{"formula": "amorphous Al2O3/largely disordered NbRh interface, with 4.5 O/nm² at the interface", "xc": "r²SCAN", "remark": "a learned potential made the glass", "work function of the parted electrode [eV]": 4.909}
{"formula": "film of cubic LaN(100) on orthorhombic PtGeSe(010)", "xc": "r²SCAN+rVV10", "work of separation [J/m²]": 0.84, "shortest distance across [Å]": 3.14, "interface dipole [eV]": -2.15}
{"formula": "film of tetragonal YSi2(103) on orthorhombic AlGaN2(100) [wurtzite (11-20)]", "xc": "r²SCAN+rVV10", "shortest distance across [Å]": 1.78, "interface dipole [eV]": 0.21}
{"formula": "Si(001) with a Lu5Si3 overlayer, with segregated Ge", "xc": "r²SCAN", "interface energy [J/m²]": 0.85}
{"formula": "amorphous ZrO2/Tc3Ir interface", "xc": "r²SCAN with HSE06 band edges", "remark": "a learned potential made the glass; doubtful", "hole barrier [eV]": 3.488}
{"formula": "film of body-centered cubic K(111) on hexagonal ZnS(0001)A [4H polytype]", "xc": "r²SCAN+rVV10", "remark": "this method failed a lab check: work of separation", "work of separation [J/m²]": 1.27}
{"formula": "film of tetragonal Sn(110) on tetragonal AgInSe2(110)", "xc": "r²SCAN+rVV10", "shortest distance across [Å]": 2.66, "interface dipole [eV]": -0.34}
{"formula": "CdTe(001) with a ZrSi2 overlayer", "xc": "r²SCAN", "interface energy [J/m²]": 0.05}